Calculated properties

compound; space group; system; method; remark; substitutional energy [eV]
Ba2ZrSnO6; I4/mmm; H substituting for O, 1 in 18; DFT (PBEsol); doubtful; 5.4
Ba2Au4Ga3Sn; #21; nickel incorporated on the gold sublattice (site 2 of 3), sublattice concentration 1/12; hybrid DFT (HSE06); -; 0.6
InAl3P4; P-4m2; Sn substituting for In, 1 in 4; optB88-vdW; doubtful: it includes the strain energy of another functional's geometry; 1.3
digallium pentatelluride; #87; iridium incorporated on the tellurium sublattice (3-fold site), sublattice concentration 1/20; DFT (r2SCAN); -; 2.5
Nb5As4; #87; chromium incorporated on the niobium sublattice (12-fold site), sublattice concentration 1/15; BEEF-vdW; -; 1.0
RbBaBr3; #59; cesium incorporated on the rubidium sublattice, sublattice concentration 1/6; PET-OMat-S (machine-learned potential); -; -0.2
Nb6CP2; #12; vanadium incorporated on the niobium sublattice (14-fold site), sublattice concentration 1/18; DFT (PBEsol); -; 0.5
CaC6; #194; lanthanum incorporated on the calcium sublattice, sublattice concentration 1/8; DFT (PBEsol); doubtful; -0.4
CaB2GeO6; R-3; Cr substituting for Ge, 1 in 4; MS-PBEl; doubtful: it includes the strain energy of another functional's geometry; -0.3
HfTiAl2; #123; zirconium incorporated on the hafnium sublattice, sublattice concentration 1/8; optB88-vdW; doubtful: it includes the strain energy of another functional's geometry; -0.2
Sn2Ge7Si3; #8; aluminum incorporated on the tin sublattice (next to 3 Ge and 1 Si), sublattice concentration 1/6; DFT (PBEsol); -; -0.1
Sc2FeCo3; #166; hafnium incorporated on the scandium sublattice, sublattice concentration 1/8; MACE-MPA-0 (machine-learned potential); -; -0.1
MgNi2SbO6; R3; Pd substituting for Ni (site 2 of 2), 1 in 8; hybrid DFT (HSE06); doubtful: it includes the strain energy of another functional's geometry; 0.9
ScRhTe; F-43m; Ru substituting for Rh, 1 in 8; DFT (r2SCAN); -; 1.3
TiPdNi2Ge2; #99; gallium incorporated on the germanium sublattice (next to 4 Ni, 4 Pd and 1 Ti), sublattice concentration 1/8; hybrid DFT (HSE06); doubtful: it includes the strain energy of another functional's geometry; 0.0
Ti2Pd3; #12; magnesium incorporated on the palladium sublattice (next to 7 Pd and 5 Ti), sublattice concentration 1/18; PET-MAD-S 1.6 (machine-learned potential); -; 1.1